formula; space group; system; theory; result
AlB2-type CaSi₂; -; under 10 GPa; DFT (LDA); "electronic density of states near the Fermi level (within about 0.2 eV) 0.438 states/eV per atom; average Fermi velocity 6.128 10⁵ m/s"
Y₃PSe₂; P3̄m1, trigonal; in the Y₃PS₂ lattice; PBEsol+SOC; electronic density of states near the Fermi level (within about 0.2 eV) 0.382 states/eV per atom
SrAgZnGa; R3m, rhombohedral; -; revTPSS; "electronic density of states near the Fermi level (within about 0.2 eV) 0.528 states/eV per atom; average Fermi velocity 5.434 10⁵ m/s"
Ba₂IrO₄; I4/mmm, tetragonal; -; HSE12+SOC; electronic density of states near the Fermi level (within about 0.2 eV) 0.161 states/eV per atom
Ti₃Al₅; P4/mmm, tetragonal; -; hybrid DFT (HSE06); electronic density of states near the Fermi level (within about 0.2 eV) 0.422 states/eV per atom
Sc₄ZrO₄; I4/m, tetragonal; -; WC+SOC; electronic density of states near the Fermi level (within about 0.2 eV) 0.459 states/eV per atom
CaTiAu₂Ge; I4̄m2, tetragonal; -; optB88-vdW; electronic density of states near the Fermi level (within about 0.2 eV) 0.618 states/eV per atom
CaPt3Si; I4mm; -; DFT-PBEsol; "electronic density of states near the Fermi level (within about 0.2 eV) 0.267 states/eV per atom; Hill shear modulus 58.67 GPa; Young's modulus (Voigt–Reuss–Hill average) 156.7 GPa; elastic stiffness constant C11 208.2 GPa; elastic stiffness constant C12 124.5 GPa; elastic stiffness constant C13 126.0 GPa"